Task: estimate the r2SCAN on HSE06 geometries result for the silicon-zirconium pair (Si_Al–Zr_Al) in α-Al2O3 (space group R-3c) (charge +1, spin 1/2, about C1 symmetry, nucleus: Al with 6 O at 1.83 to 2.03 Å, 3.53 Å from the atom with the most spin) (remark: this charge is never the stable one; the isotropic part lacks core polarization).
Answer: isotropic component of the aluminum-27 hyperfine interaction 29.0 MHz and axial part b of the aluminum-27 hyperfine interaction (A∥ = A_iso + 2b) 1.35 MHz

Q: What does r2SCAN on HSE06 geometries give for the carbon-germanium pair (C_N–Ge_Al) in AlN (charge -1, spin 1/2, about Cs symmetry, nucleus: Al with 4 N at 1.85 to 1.91 Å, 3.16 Å from the atom with the most spin, mean of 2 alike) (remark: this charge is never the stable one; rough, as it's sensitive to the k-mesh; the isotropic part lacks core polarization)?
A: The isotropic component of the aluminum-27 hyperfine interaction is 11.1 MHz and the axial part b of the aluminum-27 hyperfine interaction (A∥ = A_iso + 2b) is 1.19 MHz.

Q: What does HSE06 give for the aluminum-boron pair (Al_Si–B_Si) in Si2N2O (space group Cmc21) (charge 0, spin 1, about C1 symmetry, nucleus: Al with 1 O at 1.70 Å and 3 N at 1.81 to 1.93 Å, part of the defect, 1.93 Å from the atom with the most spin) (remark: the isotropic part lacks core polarization)?
A: The isotropic component of the aluminum-27 hyperfine interaction is -12.4 MHz and the axial part b of the aluminum-27 hyperfine interaction (A∥ = A_iso + 2b) is 0.34 MHz.

Task: estimate the PBEsol on HSE06 geometries result for the aluminum-strontium pair (Al_La–Sr_La) in A-type La2O3 (charge 0, spin 1/2, about C1 symmetry, nucleus: Al with 4 O at 1.79 to 1.81 Å, part of the defect, 3.36 Å from the atom with the most spin) (remark: a lower, rearranged state exists; the isotropic part lacks core polarization).
Answer: isotropic component of the aluminum-27 hyperfine interaction -6.00 MHz and axial part b of the aluminum-27 hyperfine interaction (A∥ = A_iso + 2b) 0.43 MHz

Task: estimate the r2SCAN on HSE06 geometries result for Al on Y's site next to Ge on Y's site in cubic Y2O3 (space group Ia-3) (charge 0, spin 1/2, on the Y site with 6 O at a mean 2.28 Å and the Y site with 6 O at a mean 2.28 Å, about C1 symmetry, nucleus: Al with 4 O at 1.82 to 1.89 Å, part of the defect, 3.87 Å from the atom with the most spin) (remark: this charge is never the stable one; the isotropic part lacks core polarization).
Answer: isotropic component of the aluminum-27 hyperfine interaction 0.01 MHz and axial part b of the aluminum-27 hyperfine interaction (A∥ = A_iso + 2b) -0.25 MHz

Q: What does r2SCAN on HSE06 geometries give for the aluminum-boron pair (Al_C–B_C) in C (space group Fd-3m) (charge -1, spin 1/2, about C3v symmetry, nucleus: Al with 3 C at 1.78 Å and 1 B at 1.86 Å, part of the defect, 1.86 Å from the atom with the most spin) (remark: the isotropic part lacks core polarization)?
A: The isotropic component of the aluminum-27 hyperfine interaction is 189 MHz and the axial part b of the aluminum-27 hyperfine interaction (A∥ = A_iso + 2b) is 48.9 MHz.

Task: estimate the DD-PBE0 on HSE06 geometries result for Al on Zr's site next to Ta on Hf's site in HfZrO4 (space group Pc) (polar orthorhombic phase, Hf and Zr in alternate (001) planes, charge +1, spin 1/2, about C1 symmetry, nucleus: Al with 6 O at 1.92 to 1.98 Å, part of the defect, 1.96 Å from the atom with the most spin) (remark: a lower, rearranged state exists; the isotropic part lacks core polarization).
Answer: isotropic component of the aluminum-27 hyperfine interaction -24.7 MHz and axial part b of the aluminum-27 hyperfine interaction (A∥ = A_iso + 2b) 0.95 MHz